First-principles data

Formula, Space group, Theory, E_form [eV/atom]
ordered InAs0.25Sb0.75, "I-42m, No. 121", PBEsol, -0.11